Calculated properties

1. InGa2AlAs2P2 (space group Pm), 3 + 3 superlattice: DFT-PBEsol volume per atom 22.7 A^3/atom
2. InGaSe2, sheet: PBE+D3 (remark: doubtful) EA 4.53 eV
3. orthorhombic Mo4NiPtAg2 (space group Pmm2), superlattice with 1/1 periodicity: EAM (force field) G_VRH 18.77 GPa, Young's modulus E in the Hill approximation 53.77 GPa
4. orthorhombic YTlOSe (space group Pmm2): DFT-PBE average electron effective mass 0.45 m_e
5. orthorhombic Sr2ZrTiO6 (space group Pmm2): MACE-MPA-0 (machine-learned potential) formation energy -3.31 eV atom⁻¹
6. PbSe, isolated sheet, bilayer, 180° twist, Pb on top of Pb: rev-vdW-DF2 (remark: doubtful) EA 5.93 eV
7. PbBr2, isolated sheet, bilayer, parallel stacking, Br above subsurface Br: rev-vdW-DF2 a-axis length 4.404 Å, mean nearest-neighbour distance 3.057 Å, distance between the outermost atomic planes 9.749 Å, center-to-center interlayer distance 6.354 Å
8. SiTe2, isolated sheet, two monolayers stacked with a 180° twist, tellurium above silicon: DFT-PBEsol WF 4.79 eV
9. HfTiGe2 (space group Amm2): DFT-PBEsol electronic density of states near the Fermi level (within about 0.4 eV) 0.522 states/eV per atom
10. tetragonal Al2AsPS4Se4 (space group P-4), superlattice with 2/2 periodicity: PET-MAD-S 1.6+D3(BJ) (machine-learned potential) G_VRH 8.84 GPa, Young's modulus E in the Hill approximation 22.87 GPa, elastic stiffness c11 63.92 GPa, elastic stiffness c12 1.44 GPa, elastic stiffness c13 11.09 GPa, elastic stiffness c33 16.85 GPa
11. HfSe2, isolated sheet, parallel bilayer, Se-on-Se stacking: DFT (LDA) EA 5.95 eV
12. WS2, sheet, two layers, turned 180°, S over W: RPBE E_vac − E_VBM 5.25 eV